Calculated properties

The point defect P_Se (site 4 of 4) in Re1 Se8 W3 (Imm2) (sublattice concentration 1/16) was studied in PET-OMAD-S (machine-learned potential) (remark: doubtful: it includes the strain energy of another functional's geometry), where its energy of substitution equals 0.21 eV.
Within HSE06, the point defect Hg_Zn in B1 Br2 O3 Rb1 Zn2 (R32) (sublattice concentration 1/8) is found to have an energy of substitution of 2.69 eV.
The point defect Ge_In in ordered In0.25Ga0.75 (P4mm) (sublattice concentration 1/8) was studied in PBEsol (remark: doubtful), where its energy of substitution equals 0.27 eV.
Within r2SCAN, the point defect Cd_Ga in Ga1 Rh7 (Fm-3m) (sublattice concentration 1/4) is found to have an energy of substitution of 1.50 eV.
Within PBEsol, the point defect Li_Pd in CsCl-type MnPd (sublattice concentration 1/16) is found to have an energy of substitution of 0.93 eV.
Within LDA, the point defect Pt_Co in Co1 Ir1 Mg1 Zr1 (F-43m) (sublattice concentration 1/8) (remark: doubtful: it includes the strain energy of another functional's geometry) is found to have an energy of substitution of -0.89 eV.
Within PBEsol, the point defect Sc_Zr in Cu1 Ge1 Zr1 (Pnma) (sublattice concentration 1/8) is found to have an energy of substitution of -0.03 eV.
The point defect Li_Pd (site 1 of 3) in Mg2 Pd8 Zn1 (P4/mmm) (sublattice concentration 1/32) was studied in PET-OMAD-S (machine-learned potential), where its energy of substitution equals -0.37 eV.
Within PBEsol, S substituting for As in In5N2PAs2 (Cm) (1 in 6) is found to have an energy of substitution of -0.76 eV.
Within HSE06, Sb substituting for Bi (site 2 of 2) in RbKSn2Bi2 (P3m1) (1 in 8) is found to have an energy of substitution of -0.20 eV.
Within r2SCAN, the point defect Sc_Nb in Cu2 Nb1 Zr3 (P4/mmm) (sublattice concentration 1/4) is found to have an energy of substitution of -0.14 eV.
Within r2SCAN+SOC, Cu substituting for Hg in cinnabar-type HgSe (P3221) (1 in 12) (remark: doubtful: it includes the strain energy of another functional's geometry) is found to have an energy of substitution of 0.95 eV.
Within AM05, the point defect Sc_Mg in Ca2 Cu4 Mg1 (I4/mcm) (sublattice concentration 1/4) (remark: doubtful: it includes the strain energy of another functional's geometry) is found to have an energy of substitution of -0.12 eV.
The point defect Te_Ta in Ba2 La1 O6 Ta1 (R-3) (sublattice concentration 1/4) was studied in r2SCAN (remark: doubtful), where its energy of substitution equals 8.06 eV.
Within PET-MAD-S 1.6 (machine-learned potential), Nb substituting for W (site 5 of 5) in W5MoN6 (P3m1) (1 in 20) is found to have an energy of substitution of -1.32 eV.
The point defect Bi_Te (site 3 of 4) in Hf1 Sn1 Te4 (P3m1) (sublattice concentration 1/16) was studied in LDA, where its energy of substitution equals 1.47 eV.
Sb substituting for Sn (site 2 of 3) in Mg4Pd2Sn5 (P2/m) (1 in 15) was studied in PBEsol (remark: doubtful), where its energy of substitution equals 0.05 eV.
Within PBEsol, P substituting for N (next to 5 Al and 1 Ga) in GaAl2N3 (P4/nmm) (1 in 24) is found to have an energy of substitution of 5.27 eV.
The point defect Sb_Ag in Ag3 Pt1 (Pm-3m) (sublattice concentration 1/24) was studied in r2SCAN, where its energy of substitution equals -0.58 eV.
Sn substituting for Ga (site 4 of 4) in In2Ga4P5Sb (Cm) (1 in 12) was studied in r2SCAN, where its energy of substitution equals 1.70 eV.
Within HSE06+D3(BJ), the point defect As_S (site 6 of 8) in Hf2 S8 Ta1 Zr1 (Cm) (sublattice concentration 1/16) is found to have an energy of substitution of 2.01 eV.
The point defect Co_Ni in Ni1 S1 Se1 (P2_13) (sublattice concentration 1/8) was studied in PET-OMat-S (machine-learned potential), where its energy of substitution equals -0.22 eV.
Within PBEsol, P substituting for Te in CuSbTe (P213) (1 in 8) is found to have an energy of substitution of 0.41 eV.
Within r2SCAN, the point defect Sr_Y in H6 Rh1 Y1 (R-3m) (sublattice concentration 1/8) is found to have an energy of substitution of 1.86 eV.
The point defect Ru_Ga in chalcopyrite CuGaSe2 (I-42d) (sublattice concentration 1/8) was studied in r2SCAN, where its energy of substitution equals 2.44 eV.
Within HSE06, Pt substituting for Co in RuCoCu2 (P4/mmm) (1 in 9) (remark: doubtful: it includes the strain energy of another functional's geometry) is found to have an energy of substitution of -1.11 eV.
Within PBEsol, the point defect Al_Zn in Ag1 Cu1 Mg3 Y3 Zn1 (P3) (sublattice concentration 1/6) is found to have an energy of substitution of -0.13 eV.
The point defect As_Sb in S1 Sb2 Te2 (R-3m) (sublattice concentration 1/14) was studied in LDA (remark: doubtful: it includes the strain energy of another functional's geometry), where its energy of substitution equals 0.44 eV.
Within optPBE-vdW, Al substituting for Si (next to 3 Co and 1 Ni) in TaCoNiSi3 (R3m) (1 in 12) (remark: doubtful: it includes the strain energy of another functional's geometry) is found to have an energy of substitution of 0.16 eV.
The point defect C_Se (site 2 of 3) in enargite-type Cu3PSe4 (sublattice concentration 1/16) was studied in r2SCAN+D3(BJ), where its energy of substitution equals 2.56 eV.
Within MS1, the point defect C_N (site 2 of 2) in B5 N3 P2 (Imm2) (sublattice concentration 1/21) (remark: doubtful: it includes the strain energy of another functional's geometry) is found to have an energy of substitution of 1.32 eV.
The point defect Fe_Mn in Mn1 N1 Ni2 Pt1 (P4/mmm) (sublattice concentration 1/8) was studied in r2SCAN, where its energy of substitution equals 0.80 eV.